Relaxed structures from a DFT study of S at the coincidence interface of Cu(111) with W(110)

They can include metastable forms and reference structures, such as a clean host or a free molecule. Learned potentials proposed many of the starting structures, and made any amorphous part.

A periodic cell (Cu119SW64), relaxed in r2SCAN with the first 36 atoms held:
184
Lattice="0 8.7579 0 -12.641 0 0 0 0.7303 21.6054" pbc="T T T"
W -0.008 2.207 18.65
W -1.585 4.397 18.65
W -0.008 6.586 18.65
W -1.585 8.776 18.65
W -6.326 2.131 18.687
W -9.49 2.154 18.694
W -3.163 2.186 18.675
W -7.908 4.32 18.687
W -4.744 4.343 18.694
W -11.07 4.376 18.675
W -9.49 6.533 18.694
W -6.326 6.51 18.687
W -3.163 6.565 18.675
W -7.908 8.699 18.687
W -4.744 8.722 18.694
W -11.07 8.755 18.675
Cu -0.149 0.766 20.852
Cu -2.719 0.875 20.915
Cu -7.755 1.314 20.92
Cu -1.443 2.955 20.852
Cu -11.514 3.065 20.915
Cu -6.479 3.503 20.92
Cu -0.149 5.145 20.852
Cu -2.719 5.254 20.915
Cu -7.755 5.693 20.92
Cu -1.443 7.334 20.852
Cu -11.514 7.444 20.915
Cu -6.479 7.882 20.92
Cu -10.264 1.044 20.977
Cu -5.219 1.21 20.967
Cu -3.969 3.233 20.977
Cu -9.015 3.4 20.967
Cu -10.264 5.423 20.977
Cu -5.219 5.589 20.967
Cu -3.969 7.612 20.977
Cu -9.015 7.779 20.967
Cu -0.159 1.71 1.346
Cu -1.43 3.9 1.343
Cu -0.159 6.089 1.347
Cu -1.43 8.277 1.345
Cu -2.704 1.74 1.376
Cu -10.247 1.803 1.417
Cu -7.735 1.89 1.431
Cu -5.246 1.858 1.439
Cu -11.526 3.933 1.378
Cu -8.983 4.049 1.44
Cu -3.984 3.991 1.418
Cu -6.495 4.077 1.432
Cu -2.705 6.12 1.379
Cu -10.247 6.182 1.419
Cu -5.247 6.236 1.439
Cu -7.736 6.266 1.435
Cu -11.524 8.312 1.379
Cu -8.983 8.426 1.435
Cu -3.982 8.368 1.413
Cu -6.494 8.455 1.431
Cu -11.534 1.049 3.432
Cu -1.421 1.032 3.412
Cu -2.684 3.234 3.427
Cu -0.159 3.225 3.411
Cu -11.534 5.428 3.434
Cu -1.424 5.412 3.413
Cu -2.69 7.614 3.432
Cu -0.159 7.602 3.41
Cu -9.002 1.091 3.494
Cu -6.484 1.097 3.503
Cu -3.954 1.067 3.463
Cu -10.27 3.261 3.464
Cu -7.74 3.293 3.511
Cu -5.224 3.28 3.499
Cu -3.956 5.449 3.466
Cu -9 5.472 3.497
Cu -6.482 5.484 3.514
Cu -10.264 7.639 3.467
Cu -7.742 7.673 3.509
Cu -5.221 7.663 3.496
Cu -10.281 0.326 5.523
Cu -2.663 0.303 5.493
Cu -0.157 0.302 5.483
Cu -11.543 2.499 5.495
Cu -9.022 2.536 5.547
Cu -6.47 2.53 5.548
Cu -3.918 2.514 5.515
Cu -1.406 2.487 5.481
Cu -10.278 4.714 5.526
Cu -5.186 4.734 5.539
Cu -2.666 4.69 5.495
Cu -0.156 4.679 5.482
Cu -11.544 6.88 5.495
Cu -3.939 6.898 5.528
Cu -1.408 6.868 5.481
Cu -7.742 0.373 5.579
Cu -5.198 0.358 5.558
Cu -7.752 4.751 5.558
Cu -9.003 6.924 5.563
Cu -6.472 6.957 5.567
Cu -2.64 1.736 7.558
Cu -0.157 1.709 7.567
Cu -10.292 1.791 7.578
Cu -5.164 1.822 7.609
Cu -7.748 1.864 7.641
Cu -11.559 3.927 7.561
Cu -1.388 3.899 7.566
Cu -9.059 4.04 7.616
Cu -3.863 3.975 7.581
Cu -2.646 6.121 7.56
Cu -0.16 6.091 7.564
Cu -10.295 6.181 7.58
Cu -5.183 6.25 7.634
Cu -11.556 8.31 7.56
Cu -1.396 8.28 7.564
Cu -9.019 8.423 7.615
Cu -3.903 8.356 7.579
Cu -6.464 8.46 7.649
S -6.497 4.151 7.699
Cu -7.752 6.296 7.664
Cu -11.52 0.933 9.646
Cu -3.92 1.111 9.627
Cu -2.678 3.132 9.645
Cu -10.273 3.282 9.632
Cu -11.521 5.31 9.643
Cu -2.667 7.512 9.64
Cu -10.277 7.672 9.63
Cu -1.413 0.835 9.691
Cu -9.017 1.266 9.686
Cu -0.141 3.019 9.692
Cu -5.19 3.462 9.683
Cu -1.408 5.212 9.692
Cu -3.904 5.49 9.651
Cu -9.04 5.654 9.705
Cu -0.138 7.399 9.691
Cu -5.162 7.848 9.692
Cu -6.45 1.346 9.754
Cu -7.749 3.567 9.76
Cu -6.451 5.808 9.818
Cu -7.756 7.943 9.751
W -7.89 2.134 11.948
W -11.056 2.186 11.916
W -4.748 2.158 11.916
W -1.577 2.209 11.921
W -9.473 4.345 11.926
W -12.636 4.399 11.919
W -3.157 4.378 11.918
W -4.736 6.535 11.935
W -11.06 6.567 11.917
W -1.576 6.589 11.921
W -9.476 8.725 11.929
W -12.636 8.778 11.923
W -3.161 8.756 11.913
W -6.317 4.326 11.974
W -7.903 6.516 11.961
W -6.319 8.701 11.962
W -6.321 2.15 14.185
W -9.483 2.163 14.175
W -3.163 2.178 14.163
W 0 2.191 14.16
W -7.904 4.34 14.187
W -11.062 4.369 14.166
W -4.74 4.35 14.178
W -1.583 4.38 14.16
W -9.484 6.542 14.178
W -6.321 6.531 14.191
W -3.162 6.558 14.168
W 0 6.57 14.161
W -11.061 8.748 14.167
W -7.904 8.721 14.187
W -4.74 8.732 14.175
W -1.582 8.759 14.16
W -11.063 2.179 16.431
W -7.905 2.15 16.448
W -4.742 2.162 16.443
W -1.584 2.19 16.421
W -6.322 4.339 16.449
W -9.485 4.352 16.443
W -3.164 4.368 16.432
W -0.001 4.379 16.421
W -7.904 6.53 16.448
W -4.743 6.542 16.443
W -11.062 6.558 16.431
W -1.584 6.57 16.421
W -9.484 8.731 16.442
W -6.323 8.72 16.448
W -3.164 8.748 16.43
W -0.002 8.759 16.421

A periodic cell (Cu119SW64), relaxed in r2SCAN with the first 36 atoms held:
184
Lattice="0 8.7579 0 -12.641 0 0 0 0.7303 21.6054" pbc="T T T"
W -0.008 2.207 18.65
W -1.585 4.397 18.65
W -0.008 6.586 18.65
W -1.585 8.776 18.65
W -6.326 2.131 18.687
W -9.49 2.154 18.694
W -3.163 2.186 18.675
W -7.908 4.32 18.687
W -4.744 4.343 18.694
W -11.07 4.376 18.675
W -9.49 6.533 18.694
W -6.326 6.51 18.687
W -3.163 6.565 18.675
W -7.908 8.699 18.687
W -4.744 8.722 18.694
W -11.07 8.755 18.675
Cu -0.149 0.766 20.852
Cu -2.719 0.875 20.915
Cu -7.755 1.314 20.92
Cu -1.443 2.955 20.852
Cu -11.514 3.065 20.915
Cu -6.479 3.503 20.92
Cu -0.149 5.145 20.852
Cu -2.719 5.254 20.915
Cu -7.755 5.693 20.92
Cu -1.443 7.334 20.852
Cu -11.514 7.444 20.915
Cu -6.479 7.882 20.92
Cu -10.264 1.044 20.977
Cu -5.219 1.21 20.967
Cu -3.969 3.233 20.977
Cu -9.015 3.4 20.967
Cu -10.264 5.423 20.977
Cu -5.219 5.589 20.967
Cu -3.969 7.612 20.977
Cu -9.015 7.779 20.967
Cu -0.152 1.707 1.344
Cu -1.426 3.896 1.345
Cu -0.153 6.087 1.346
Cu -1.423 8.273 1.339
Cu -2.699 1.74 1.379
Cu -10.241 1.804 1.417
Cu -7.729 1.889 1.434
Cu -5.241 1.859 1.44
Cu -11.517 3.933 1.378
Cu -3.978 3.99 1.418
Cu -8.978 4.051 1.437
Cu -6.488 4.078 1.436
Cu -2.7 6.119 1.377
Cu -10.24 6.183 1.417
Cu -5.24 6.236 1.441
Cu -7.729 6.268 1.434
Cu -11.518 8.311 1.378
Cu -8.977 8.429 1.439
Cu -3.978 8.37 1.417
Cu -6.49 8.457 1.429
Cu -11.522 1.05 3.432
Cu -1.405 1.025 3.405
Cu -2.676 3.23 3.434
Cu -0.143 3.22 3.406
Cu -11.522 5.428 3.432
Cu -1.407 5.409 3.406
Cu -2.675 7.615 3.427
Cu -0.146 7.599 3.41
Cu -8.99 1.097 3.499
Cu -6.476 1.104 3.509
Cu -3.946 1.065 3.466
Cu -10.253 3.266 3.468
Cu -7.733 3.296 3.509
Cu -5.213 3.283 3.503
Cu -3.946 5.449 3.469
Cu -8.987 5.477 3.5
Cu -6.472 5.483 3.513
Cu -10.255 7.643 3.466
Cu -7.73 7.675 3.511
Cu -5.217 7.664 3.495
Cu -10.259 0.334 5.528
Cu -2.645 0.314 5.493
Cu -0.131 0.29 5.482
Cu -11.515 2.497 5.495
Cu -3.912 2.501 5.507
Cu -1.372 2.476 5.473
Cu -10.257 4.711 5.526
Cu -5.201 4.746 5.548
Cu -2.631 4.691 5.466
Cu -0.134 4.676 5.485
Cu -11.519 6.876 5.497
Cu -3.921 6.924 5.509
Cu -1.394 6.864 5.479
Cu -7.729 0.368 5.578
Cu -5.195 0.366 5.56
Cu -8.992 2.545 5.559
Cu -6.475 2.556 5.567
Cu -7.726 4.755 5.579
Cu -8.996 6.928 5.559
Cu -6.46 6.946 5.578
Cu -2.586 1.702 7.566
Cu -0.12 1.695 7.569
Cu -10.265 1.785 7.58
Cu -5.17 1.848 7.619
Cu -7.716 1.889 7.643
Cu -11.518 3.92 7.563
Cu -1.341 3.885 7.569
Cu -8.997 4.038 7.613
S -3.95 4.038 7.608
Cu -2.621 6.132 7.553
Cu -0.136 6.076 7.572
Cu -10.27 6.164 7.579
Cu -7.725 6.279 7.644
Cu -5.2 6.295 7.623
Cu -11.524 8.295 7.565
Cu -1.365 8.261 7.564
Cu -8.994 8.421 7.615
Cu -3.888 8.376 7.579
Cu -6.489 4.09 7.651
Cu -6.453 8.475 7.651
Cu -3.897 1.093 9.643
Cu -10.236 3.255 9.629
Cu -2.643 7.513 9.637
Cu -10.231 7.634 9.629
Cu -1.384 0.827 9.69
Cu -11.477 0.907 9.655
Cu -8.984 1.24 9.681
Cu -0.107 3.006 9.7
Cu -2.634 3.124 9.658
Cu -7.72 3.544 9.745
Cu -5.154 3.471 9.71
Cu -1.364 5.217 9.709
Cu -11.476 5.289 9.655
Cu -3.909 5.516 9.654
Cu -8.984 5.617 9.68
Cu -0.101 7.39 9.7
Cu -5.161 7.843 9.691
Cu -6.423 1.376 9.751
Cu -6.446 5.763 9.764
Cu -7.723 7.934 9.751
W -4.739 2.149 11.932
W -11.057 2.189 11.914
W -1.588 2.211 11.918
W -9.479 4.347 11.927
W -6.32 4.323 11.949
W -12.634 4.4 11.932
W -3.159 4.375 11.92
W -4.739 6.533 11.927
W -11.056 6.567 11.914
W -1.575 6.589 11.926
W -9.481 8.726 11.929
W -12.639 8.78 11.923
W -3.159 8.751 11.92
W -7.9 2.133 11.954
W -7.907 6.515 11.96
W -6.322 8.701 11.957
W -9.484 2.164 14.176
W -6.323 2.151 14.184
W -3.164 2.177 14.166
W -0.001 2.19 14.162
W -7.906 4.341 14.187
W -11.063 4.37 14.166
W -4.743 4.351 14.174
W -1.583 4.379 14.163
W -9.484 6.543 14.178
W -6.323 6.529 14.185
W -3.165 6.556 14.167
W -0.002 6.571 14.164
W -11.062 8.748 14.165
W -7.904 8.721 14.187
W -4.744 8.729 14.177
W -1.584 8.759 14.162
W -11.063 2.179 16.43
W -7.907 2.151 16.447
W -4.744 2.163 16.443
W -1.585 2.19 16.422
W -6.325 4.34 16.448
W -9.485 4.351 16.442
W -3.165 4.368 16.431
W -0.003 4.38 16.422
W -7.905 6.53 16.448
W -4.744 6.542 16.443
W -11.064 6.558 16.431
W -1.586 6.569 16.422
W -9.486 8.732 16.442
W -6.324 8.72 16.447
W -3.166 8.747 16.431
W -0.003 8.759 16.422

A periodic cell (Cu120SW64), relaxed in r2SCAN with the first 36 atoms held:
185
Lattice="0 8.7579 0 -12.641 0 0 0 0.7303 21.6054" pbc="T T T"
W -0.008 2.207 18.65
W -1.585 4.397 18.65
W -0.008 6.586 18.65
W -1.585 8.776 18.65
W -6.326 2.131 18.687
W -9.49 2.154 18.694
W -3.163 2.186 18.675
W -7.908 4.32 18.687
W -4.744 4.343 18.694
W -11.07 4.376 18.675
W -9.49 6.533 18.694
W -6.326 6.51 18.687
W -3.163 6.565 18.675
W -7.908 8.699 18.687
W -4.744 8.722 18.694
W -11.07 8.755 18.675
Cu -0.149 0.766 20.852
Cu -2.719 0.875 20.915
Cu -7.755 1.314 20.92
Cu -1.443 2.955 20.852
Cu -11.514 3.065 20.915
Cu -6.479 3.503 20.92
Cu -0.149 5.145 20.852
Cu -2.719 5.254 20.915
Cu -7.755 5.693 20.92
Cu -1.443 7.334 20.852
Cu -11.514 7.444 20.915
Cu -6.479 7.882 20.92
Cu -10.264 1.044 20.977
Cu -5.219 1.21 20.967
Cu -3.969 3.233 20.977
Cu -9.015 3.4 20.967
Cu -10.264 5.423 20.977
Cu -5.219 5.589 20.967
Cu -3.969 7.612 20.977
Cu -9.015 7.779 20.967
Cu -0.152 1.716 1.323
Cu -1.427 3.91 1.322
Cu -0.152 6.097 1.322
Cu -1.425 8.286 1.331
Cu -10.233 1.818 1.4
Cu -2.702 1.757 1.365
Cu -7.723 1.915 1.431
Cu -5.24 1.883 1.441
Cu -11.513 3.943 1.354
Cu -3.982 4.014 1.405
Cu -8.966 4.073 1.422
Cu -6.483 4.105 1.429
Cu -2.703 6.14 1.362
Cu -10.231 6.202 1.398
Cu -7.719 6.3 1.417
Cu -5.246 6.269 1.424
Cu -11.516 8.319 1.363
Cu -3.976 8.393 1.412
Cu -8.973 8.451 1.431
Cu -6.486 8.489 1.432
Cu -11.517 1.069 3.389
Cu -1.412 1.05 3.373
Cu -0.145 3.245 3.354
Cu -10.238 3.3 3.422
Cu -2.687 3.272 3.394
Cu -1.416 5.443 3.365
Cu -11.509 5.458 3.381
Cu -3.969 5.508 3.431
Cu -2.68 7.649 3.418
Cu -0.146 7.615 3.379
Cu -10.248 7.675 3.447
Cu -8.982 1.139 3.486
Cu -3.947 1.114 3.464
Cu -6.472 1.16 3.519
Cu -7.719 3.347 3.504
Cu -5.213 3.334 3.498
Cu -8.961 5.532 3.457
Cu -6.47 5.543 3.498
Cu -7.723 7.732 3.502
Cu -5.216 7.721 3.49
Cu -0.135 0.316 5.411
Cu -11.504 2.538 5.403
Cu -1.402 2.523 5.388
Cu -0.135 4.725 5.379
Cu -10.198 4.785 5.427
Cu -2.708 4.77 5.398
Cu -1.398 6.901 5.448
Cu -10.251 0.379 5.497
Cu -2.654 0.36 5.475
Cu -8.973 2.609 5.537
Cu -3.923 2.587 5.516
Cu -5.207 4.814 5.545
Cu -11.514 6.904 5.458
Cu -8.973 6.998 5.541
Cu -3.938 6.98 5.506
Cu -7.719 0.442 5.586
Cu -5.192 0.431 5.565
Cu -6.453 2.632 5.589
Cu -7.7 4.824 5.565
Cu -6.458 7.02 5.569
Cu -11.419 4.045 7.343
Cu -1.489 4.026 7.324
Cu -0.129 1.749 7.404
Cu -2.628 1.824 7.517
Cu -10.244 1.868 7.519
Cu -3.939 4.076 7.549
Cu -0.141 6.122 7.521
Cu -10.232 6.234 7.533
Cu -2.668 6.212 7.507
Cu -11.526 8.322 7.492
Cu -1.375 8.322 7.51
Cu -5.17 1.926 7.631
Cu -8.947 4.109 7.582
Cu -7.707 6.34 7.636
Cu -5.188 6.322 7.606
Cu -8.994 8.492 7.615
Cu -3.898 8.453 7.578
Cu -7.705 1.947 7.655
Cu -6.442 4.147 7.66
Cu -6.444 8.529 7.658
Cu -0.152 3.457 9.102
Cu -11.399 0.923 9.475
Cu -1.451 0.891 9.566
Cu -2.671 3.263 9.561
Cu -10.222 3.366 9.57
Cu -11.469 5.43 9.582
Cu -1.452 5.384 9.606
Cu -3.922 5.567 9.609
Cu -2.659 7.59 9.616
Cu -10.219 7.668 9.622
Cu -3.883 1.194 9.65
Cu -8.987 1.298 9.7
Cu -5.149 3.508 9.714
Cu -8.975 5.656 9.668
Cu -6.428 5.781 9.747
Cu -0.119 7.492 9.659
Cu -5.145 7.897 9.699
Cu -7.711 7.959 9.74
Cu -6.421 1.405 9.767
Cu -7.713 3.571 9.757
S -0.013 2.173 10.735
W -9.428 4.354 11.926
W -3.212 4.385 11.903
W -0.006 4.355 11.884
W -11.058 6.548 11.891
W -4.77 6.522 11.932
W -1.58 6.574 11.897
W -9.41 8.669 11.937
W -3.236 8.695 11.924
W -10.769 2.141 12.022
W -7.862 2.133 11.983
W -4.779 2.151 11.961
W -1.874 2.162 12.04
W -6.324 4.327 11.967
W -7.879 6.506 11.954
W -6.323 8.695 11.961
W -12.632 8.753 11.975
W -11.063 4.347 14.145
W -1.589 4.359 14.142
W -0.003 6.545 14.146
W -6.326 2.143 14.213
W -9.444 2.152 14.246
W -3.212 2.165 14.24
W -0.005 2.175 14.182
W -7.899 4.341 14.204
W -4.752 4.351 14.194
W -9.489 6.525 14.177
W -6.324 6.521 14.201
W -3.161 6.54 14.165
W -11.056 8.731 14.173
W -7.897 8.701 14.204
W -4.752 8.71 14.195
W -1.593 8.741 14.168
W -11.066 2.172 16.437
W -1.582 2.184 16.429
W -3.162 4.368 16.439
W -0.003 4.375 16.413
W -11.067 6.547 16.424
W -4.741 6.536 16.45
W -1.581 6.558 16.416
W -3.164 8.733 16.443
W -0.003 8.745 16.419
W -7.902 2.144 16.469
W -4.748 2.157 16.465
W -6.324 4.338 16.462
W -9.489 4.351 16.451
W -7.908 6.524 16.455
W -9.486 8.717 16.453
W -6.324 8.71 16.463

A slab (Cu120SW64), relaxed in r2SCAN with the first 36 atoms held:
185
Lattice="0 8.7579 0 -12.641 0 0 0 0 32.29" pbc="T T F"
W -1.585 0.018 13.183
W -6.325 2.131 13.22
W -9.49 2.154 13.227
W -3.163 2.186 13.208
W -0.008 2.207 13.183
W -7.908 4.32 13.22
W -4.744 4.343 13.227
W -11.07 4.376 13.208
W -1.585 4.397 13.183
W -9.49 6.533 13.227
W -6.325 6.51 13.22
W -3.163 6.565 13.208
W -0.008 6.586 13.183
W -7.908 8.699 13.22
W -4.744 8.722 13.227
W -11.07 8.755 13.208
Cu -0.149 0.766 15.385
Cu -2.719 0.875 15.448
Cu -1.443 2.955 15.385
Cu -11.514 3.065 15.448
Cu -0.149 5.145 15.385
Cu -2.719 5.254 15.448
Cu -1.443 7.334 15.385
Cu -11.514 7.444 15.448
Cu -10.264 1.044 15.509
Cu -5.218 1.21 15.499
Cu -7.754 1.314 15.452
Cu -3.969 3.233 15.509
Cu -9.015 3.4 15.499
Cu -6.479 3.503 15.452
Cu -10.264 5.423 15.509
Cu -5.218 5.589 15.499
Cu -7.754 5.693 15.452
Cu -3.969 7.612 15.509
Cu -9.015 7.779 15.499
Cu -6.479 7.882 15.452
S -0.005 2.176 4.756
W -0.005 4.356 6.423
W -0.007 8.752 6.424
W -10.976 2.175 6.481
W -7.902 2.167 6.526
W -4.756 2.17 6.524
W -1.679 2.172 6.477
W -9.468 4.364 6.513
W -6.329 4.364 6.511
W -3.188 4.367 6.508
W -7.906 6.546 6.51
W -4.752 6.549 6.509
W -11.07 6.553 6.494
W -1.584 6.552 6.491
W -9.469 8.732 6.512
W -6.329 8.728 6.51
W -3.188 8.736 6.509
W -9.468 2.168 8.731
W -6.328 2.166 8.712
W -3.188 2.173 8.725
W -0.007 2.176 8.671
W -11.069 4.355 8.672
W -7.906 4.361 8.709
W -4.751 4.363 8.705
W -1.586 4.358 8.667
W -9.492 6.548 8.7
W -6.328 6.545 8.711
W -3.163 6.552 8.694
W -0.007 6.555 8.662
W -11.069 8.749 8.672
W -7.905 8.73 8.708
W -4.75 8.732 8.706
W -1.585 8.752 8.666
W -1.585 2.186 10.947
W -0.006 4.375 10.939
W -1.583 6.565 10.942
W -0.005 8.754 10.94
W -11.068 2.177 10.957
W -7.91 2.155 10.978
W -4.745 2.165 10.975
W -6.327 4.345 10.98
W -9.491 4.358 10.976
W -3.165 4.37 10.966
W -7.911 6.534 10.975
W -4.745 6.543 10.972
W -11.07 6.556 10.952
W -9.491 8.729 10.976
W -6.328 8.723 10.98
W -3.165 8.741 10.966
Cu -1.431 0.25 17.494
Cu -11.528 0.283 17.524
Cu -0.161 2.44 17.493
Cu -2.705 2.471 17.524
Cu -1.431 4.629 17.494
Cu -11.528 4.662 17.524
Cu -0.16 6.819 17.494
Cu -2.705 6.85 17.524
Cu -3.982 0.34 17.559
Cu -8.986 0.397 17.576
Cu -6.494 0.425 17.568
Cu -10.25 2.532 17.559
Cu -7.737 2.615 17.567
Cu -5.246 2.585 17.577
Cu -3.982 4.719 17.559
Cu -8.987 4.776 17.576
Cu -6.494 4.804 17.567
Cu -10.25 6.911 17.559
Cu -7.738 6.994 17.568
Cu -5.246 6.964 17.577
Cu -11.536 1.779 19.585
Cu -9.002 1.819 19.635
Cu -6.488 1.825 19.642
Cu -3.964 1.799 19.611
Cu -1.427 1.764 19.567
Cu -10.267 3.99 19.613
Cu -7.743 4.015 19.642
Cu -5.229 4.007 19.634
Cu -2.695 3.967 19.584
Cu -0.163 3.954 19.568
Cu -1.427 6.143 19.567
Cu -11.535 6.158 19.585
Cu -9.002 6.197 19.635
Cu -6.488 6.204 19.642
Cu -3.964 6.178 19.611
Cu -2.695 8.346 19.584
Cu -0.162 8.333 19.568
Cu -10.267 8.37 19.613
Cu -7.743 8.395 19.642
Cu -5.229 8.386 19.634
Cu -0.163 1.05 21.641
Cu -1.427 3.239 21.64
Cu -0.163 5.428 21.641
Cu -1.427 7.617 21.64
Cu -10.276 1.069 21.676
Cu -7.748 1.08 21.704
Cu -5.221 1.076 21.691
Cu -2.691 1.056 21.652
Cu -11.541 3.247 21.655
Cu -9.011 3.267 21.694
Cu -6.485 3.269 21.703
Cu -3.956 3.256 21.672
Cu -10.276 5.447 21.676
Cu -2.691 5.435 21.651
Cu -7.748 5.459 21.704
Cu -5.221 5.455 21.691
Cu -11.541 7.625 21.655
Cu -9.012 7.646 21.694
Cu -6.485 7.648 21.703
Cu -3.956 7.635 21.672
Cu -11.541 0.322 23.714
Cu -9.013 0.334 23.747
Cu -3.953 0.327 23.729
Cu -1.425 0.317 23.701
Cu -10.277 2.519 23.732
Cu -5.218 2.522 23.745
Cu -2.689 2.51 23.712
Cu -0.163 2.507 23.703
Cu -11.541 4.702 23.714
Cu -9.013 4.713 23.747
Cu -3.953 4.706 23.728
Cu -1.426 4.696 23.701
Cu -10.277 6.897 23.731
Cu -5.218 6.901 23.745
Cu -2.689 6.889 23.712
Cu -0.163 6.886 23.703
Cu -6.483 0.335 23.755
Cu -7.748 2.525 23.756
Cu -6.482 4.714 23.754
Cu -7.748 6.904 23.755
Cu -1.422 1.777 25.748
Cu -0.162 3.967 25.749
Cu -1.422 6.156 25.748
Cu -0.161 8.346 25.749
Cu -11.541 1.781 25.759
Cu -9.013 1.789 25.786
Cu -6.478 1.79 25.791
Cu -3.946 1.784 25.769
Cu -10.279 3.975 25.774
Cu -7.746 3.98 25.793
Cu -5.211 3.977 25.783
Cu -2.683 3.969 25.756
Cu -11.541 6.16 25.759
Cu -9.013 6.168 25.786
Cu -6.478 6.169 25.791
Cu -3.945 6.163 25.769
Cu -2.683 8.348 25.756
Cu -10.278 8.354 25.773
Cu -7.746 8.359 25.793
Cu -5.211 8.356 25.783

A slab (Cu120SW64), relaxed in r2SCAN with the first 36 atoms held:
185
Lattice="0 8.7579 0 -12.641 0 0 0 0 32.29" pbc="T T F"
W -1.585 0.018 13.183
W -6.325 2.131 13.22
W -9.49 2.154 13.227
W -3.163 2.186 13.208
W -0.008 2.207 13.183
W -7.908 4.32 13.22
W -4.744 4.343 13.227
W -11.07 4.376 13.208
W -1.585 4.397 13.183
W -9.49 6.533 13.227
W -6.325 6.51 13.22
W -3.163 6.565 13.208
W -0.008 6.586 13.183
W -7.908 8.699 13.22
W -4.744 8.722 13.227
W -11.07 8.755 13.208
Cu -0.149 0.766 15.385
Cu -2.719 0.875 15.448
Cu -1.443 2.955 15.385
Cu -11.514 3.065 15.448
Cu -0.149 5.145 15.385
Cu -2.719 5.254 15.448
Cu -1.443 7.334 15.385
Cu -11.514 7.444 15.448
Cu -10.264 1.044 15.509
Cu -5.218 1.21 15.499
Cu -7.754 1.314 15.452
Cu -3.969 3.233 15.509
Cu -9.015 3.4 15.499
Cu -6.479 3.503 15.452
Cu -10.264 5.423 15.509
Cu -5.218 5.589 15.499
Cu -7.754 5.693 15.452
Cu -3.969 7.612 15.509
Cu -9.015 7.779 15.499
Cu -6.479 7.882 15.452
W -11.063 2.171 6.499
W -7.905 2.166 6.505
W -4.748 2.168 6.503
W -1.586 2.173 6.496
W -9.483 4.358 6.503
W -6.327 4.355 6.505
W -3.168 4.36 6.5
W -0.003 4.363 6.496
W -7.905 6.545 6.505
W -4.747 6.547 6.503
W -11.063 6.55 6.499
W -1.586 6.552 6.495
W -9.483 8.736 6.504
W -6.327 8.734 6.506
W -3.167 8.739 6.5
W -0.004 8.742 6.496
W -9.485 2.168 8.699
W -6.326 2.165 8.701
W -3.167 2.172 8.693
W -0.005 2.175 8.687
W -11.065 4.362 8.693
W -7.905 4.354 8.701
W -4.747 4.357 8.698
W -1.586 4.365 8.687
W -9.484 6.547 8.699
W -6.326 6.544 8.701
W -3.167 6.551 8.693
W -0.005 6.554 8.687
W -11.065 8.741 8.693
W -7.905 8.733 8.701
W -4.747 8.736 8.698
W -1.586 8.743 8.687
W -11.064 2.177 10.961
W -7.906 2.155 10.973
W -4.747 2.164 10.97
W -1.587 2.185 10.951
W -6.326 4.344 10.973
W -9.485 4.354 10.97
W -3.168 4.366 10.961
W -0.004 4.375 10.951
W -7.906 6.533 10.973
W -4.747 6.543 10.97
W -11.064 6.556 10.961
W -1.587 6.564 10.951
W -9.485 8.733 10.97
W -6.326 8.723 10.973
W -3.168 8.745 10.96
W -0.004 8.754 10.951
Cu -1.431 0.248 17.492
Cu -11.527 0.282 17.524
Cu -0.162 2.437 17.494
Cu -2.704 2.468 17.524
Cu -1.431 4.626 17.494
Cu -11.526 4.661 17.522
Cu -2.706 6.848 17.524
Cu -0.159 6.816 17.494
Cu -3.984 0.339 17.559
Cu -8.987 0.396 17.578
Cu -6.495 0.425 17.569
Cu -10.25 2.533 17.56
Cu -7.738 2.615 17.57
Cu -5.248 2.586 17.578
Cu -3.984 4.719 17.558
Cu -8.986 4.775 17.577
Cu -6.495 4.804 17.569
Cu -10.249 6.911 17.559
Cu -7.738 6.994 17.568
Cu -5.248 6.964 17.577
Cu -11.536 1.779 19.583
Cu -9.002 1.818 19.637
Cu -6.489 1.826 19.645
Cu -3.966 1.799 19.61
Cu -1.428 1.761 19.571
Cu -10.267 3.992 19.616
Cu -7.743 4.018 19.648
Cu -5.231 4.009 19.637
Cu -2.698 3.965 19.58
Cu -0.16 3.952 19.565
Cu -1.428 6.141 19.562
Cu -11.533 6.156 19.587
Cu -9.001 6.197 19.637
Cu -6.49 6.204 19.644
Cu -3.967 6.176 19.613
Cu -2.697 8.345 19.582
Cu -0.162 8.331 19.566
Cu -10.266 8.369 19.616
Cu -7.743 8.393 19.646
Cu -5.231 8.386 19.637
Cu -0.159 1.046 21.641
Cu -1.428 3.238 21.631
Cu -2.692 5.434 21.644
Cu -0.163 5.427 21.633
Cu -1.427 7.616 21.634
Cu -10.274 1.065 21.678
Cu -7.749 1.075 21.706
Cu -5.224 1.072 21.695
Cu -2.696 1.054 21.652
Cu -11.534 3.242 21.657
Cu -9.01 3.261 21.695
Cu -6.487 3.264 21.705
Cu -3.963 3.252 21.675
Cu -10.27 5.445 21.684
Cu -7.748 5.459 21.718
Cu -5.228 5.453 21.7
Cu -11.538 7.623 21.655
Cu -9.011 7.642 21.699
Cu -6.487 7.646 21.708
Cu -3.959 7.633 21.673
Cu -11.536 0.322 23.718
Cu -3.959 0.328 23.734
Cu -1.427 0.32 23.695
Cu -2.686 2.516 23.7
Cu -0.167 2.513 23.69
Cu -11.547 4.704 23.704
Cu -9.011 4.693 23.75
Cu -3.949 4.709 23.719
Cu -1.426 4.701 23.691
Cu -10.272 6.896 23.736
Cu -2.688 6.892 23.705
Cu -0.165 6.889 23.695
Cu -9.007 0.332 23.766
Cu -6.49 0.334 23.775
Cu -10.268 2.507 23.752
Cu -7.749 2.506 23.773
Cu -5.229 2.511 23.767
Cu -6.485 4.694 23.758
Cu -7.748 6.912 23.781
Cu -5.224 6.901 23.75
Cu -11.583 1.785 25.747
Cu -1.424 1.78 25.741
Cu -0.176 3.973 25.744
Cu -1.424 6.16 25.741
Cu -0.173 8.346 25.747
Cu -3.908 1.788 25.761
Cu -10.315 3.991 25.763
Cu -7.748 3.988 25.796
Cu -5.178 3.994 25.776
Cu -2.674 3.975 25.751
Cu -9.032 6.135 25.781
Cu -6.463 6.136 25.787
Cu -11.558 6.159 25.757
Cu -3.933 6.163 25.769
Cu -10.311 8.334 25.774
Cu -5.181 8.337 25.785
Cu -2.675 8.348 25.755
Cu -9.101 1.824 25.855
Cu -6.396 1.825 25.862
Cu -7.747 8.269 25.869
S -7.753 1.074 27.429
